Computed values

Crystal  Symmetry  System  Functional  Remark  Result
ordered Ag₅ZnAs₀.₅P₀.₅  No. 139  -  PET-OMat-S (machine-learned potential)  -  bulk modulus 77 GPa
As1 Bi1 Hg1  No. 160  -  PBEsol  -  elastic constant C13 15.05 GPa; elastic constant C33 32.39 GPa; elastic constant C44 14.30 GPa; Poisson's ratio (Hill average) 0.293; longitudinal speed of sound in a polycrystal 2.084 km/s; transverse speed of sound in a polycrystal 1.127 km/s
Cu2HgSiS4  Pmn21  -  r2SCAN  -  volume 19 Å³/atom
Ir1 Mo1 O6 Ru1  No. 156  neutral H interstitial (Hᵢ), periodic cell with 36 atoms  MS-PBEl  -  density of states within about 0.4 eV of the Fermi level 0.221 states/eV per atom; spin polarisation near the Fermi level -0.63 %; net spin moment of the cell 7.801 μB; largest spin moment on one atom 1.738 μB
Ag1 Mn1 S4 Zn2  No. 121  Al replacing Zn (Al(Zn)), 1/8 substitution  PBEsol  -  density of states within about 0.4 eV of the Fermi level 0.267 states/eV per atom; spin polarisation near the Fermi level 99.37 %; net spin moment of the cell 17 μB; largest spin moment on one atom 3.685 μB
ordered PbS₀.₄Te₀.₆  No. 12  Bi replacing Te (Bi(Te)) (site 1 of 2), 1/9 substitution  HSE06  doubtful: it includes the strain energy of another functional's geometry  substitution energy 1.9 eV
aluminum orthoniobate  No. 18  (010) surface plane, film thickness 9.9 Å  TASK  -  electron affinity 3.3 eV
Cu2 Ge1 Hg1 S2 Se2  No. 42  (110) surface plane, film thickness 14.0 Å  r2SCAN  -  work function 5.0 eV
H6 Li1 Mn1 Rb2  No. 164  -  r2SCAN  -  bulk modulus 18 GPa
I6 K1 La1 Li1 Na1  No. 146  -  MACE-MPA-0 (machine-learned potential)  -  elastic constant C44 4.67 GPa; highest zone-centre vibration of the computed cell 163.1 cm⁻¹; energy of mixing from KNa2LaI6 and KLi2LaI6 in the R3 structure -0.879 meV/atom; Poisson's ratio (Hill average) 0.328; longitudinal speed of sound in a polycrystal 2.259 km/s; transverse speed of sound in a polycrystal 1.144 km/s
Ag1 Ge1 O5 Ta1  No. 15  Mg replacing Ag (Mg(Ag)), 1/4 substitution  r2SCAN+rVV10  doubtful: it includes the strain energy of another functional's geometry  substitution energy -2.6 eV
NbV4Pt5  P4/mmm  Fe substituting for Pt (site 3 of 3), 10% Fe  PBEsol  -  density of states within about 0.4 eV of the Fermi level 0.856 states/eV per atom